Simulation summary

monoclinic HfO$_{2}$, barium–hydrogen defect pair ($\mathrm{Ba_{Hf}}$–$\mathrm{H_{i}}$), total magnetization (μB): 1 for q = 0, 0 for q = -1, metastable minimum for q = -1 by HISS (remark: one charge is never the lowest (negative U); the host also self-traps holes; such values missed their lab check) → vertical emission energy for radiative capture of a hole by the defect in charge state -1 0.44 eV, vertical photoionisation energy for hole release from charge state 0 3.62 eV
3C-SiC in F$\bar{4}$3m, silicon-site manganese, total magnetization (μB): 2 for q = +1, 3 for q = 0 by HISS (remark: such values missed their lab check) → vertical transition energy for radiative electron capture, initial charge state +1 1.17 eV, E$_{opt}$ (vertical), electron photoionization to the conduction band from charge 0 1.84 eV, vertical emission energy for radiative capture of a hole by the defect in charge state 0 0.91 eV, vertical photoionisation energy for hole release from charge state +1 1.58 eV
Si, bismuth–nitrogen defect pair ($\mathrm{Bi_{Si}}$–$\mathrm{N_{i}}$), total magnetization (μB): 0 for q = +2, 1 for q = +1 by HISS (remark: such values missed their lab check) → vertical transition energy for radiative electron capture, initial charge state +2 0.98 eV, E$_{opt}$ (vertical), electron photoionization to the conduction band from charge +1 1.29 eV, vertical emission energy for radiative capture of a hole by the defect in charge state +1 0.13 eV, vertical photoionisation energy for hole release from charge state +2 0.44 eV